Computed values

Within r2SCAN meta-GGA, a (10-15) slab of YPd4Ga3 (P6_3/mmc, hexagonal) is found to have a surface energy of 1.21 J/m^2. ZrVSbO7 (P21) was studied in r2SCAN+rVV10, where its net spin moment equals 0.00 μ_B/atom. Within r2SCAN+rVV10, KAg5Te3 (P4_2/mnm, tetragonal) is found to have a crystallographic density D_x of 6.95 g/cm^3, an energy above the convex hull of competing phases of 11 meV/atom and an E_coh of 3.01 eV per atom. Within r2SCAN meta-GGA, Ti2W3C3 (R-3m, rhombohedral) is found to have a volume of 11.7 Å3/atom. Hf2GeN4 (Fd-3m, cubic) was studied in r2SCAN meta-GGA, where its crystallographic density D_x equals 9.48 g/cm^3, its energy above the convex hull of competing phases equals 123 meV/atom, its E_coh equals 6.29 eV per atom and its DOS at E_F equals 0.08 per eV per atom. BaCoP2O7 (P-1, triclinic) was studied in r2SCAN+U, where its site magnetic moment (max.) equals 2.59 μ_B, its net magnetization equals 0.00 T and its energy gain of the FM state over the most stable alternative spin configuration equals -3 meV per magnetic atom. Zr4Fe4Ge7 (I4/mmm, tetragonal) was studied in r2SCAN meta-GGA, where its ΔH_f equals -0.51 eV per atom. Ca2HfCrC2N2 (P6_3/mmc, hexagonal) (u: 5.5, j: 0.64, double counting: fixed, bands: r2scan, kelvin: 600) was studied in r2SCAN+DMFT at 600 K with U = 5.5 eV, J = 0.64 eV and a fixed double counting, where its share of the density of states projected onto magnetic ions at the poorer gap edge in dynamical mean-field theory (0 if there is no gap or a wide band sets it) equals 0.00 %. Within r2SCAN+rVV10, the (111) surface of Cs2Ba3Bi4 (Pnma) (remark: may be polar) is found to have a surface energy of 0.51 J/m^2. Cu3VO5 (P2_1/m, monoclinic) was studied in r2SCAN+U, where its net spin moment equals 0.00 μ_B/atom. Cu4ZrO4 (P2_1/c, monoclinic) was studied in r2SCAN meta-GGA, where its crystallographic density D_x equals 5.82 g/cm^3, its energy above the convex hull of competing phases equals 62 meV/atom and its E_coh equals 5.15 eV per atom. Within r2SCAN meta-GGA, Li6Ba6BeB47 (P4mm, tetragonal) is found to have a bulk elastic modulus of 141 GPa. Within r2SCAN+U, PbV4O9 (P4/n, tetragonal) is found to have an elastic shear modulus of 36 GPa and a Young's modulus of 87 GPa. Within r2SCAN+rVV10, nickel monophosphide (I4/mmm, tetragonal) (NM calculation) is found to have a crystallographic density D_x of 4.93 g/cm^3, an E_coh of 4.60 eV per atom and a DOS at E_F of 0.693 per eV per atom. Within the RPA on formation and cohesion (on r2SCAN's orbitals), Sr3PbSe4 (Pm-3m, cubic) is found to have an E_f (RPA) of -1.94 eV per atom and an E_coh (RPA) of 4.07 eV per atom. SnSF2 (P-6m2) was studied in r2SCAN+rVV10, where its crystallographic density D_x equals 4.01 g/cm^3 and its E_coh equals 3.92 eV per atom.